Crystal & Functional & Remark & Mean coordination by solid-angle shells & Mean bond length by solid-angle shells [Å] \\
\hline
a-Fe72B15Zr7Cr6 & r²SCAN & a learned potential made the glass; the density missed its lab check & 12.200 & 2.555 \\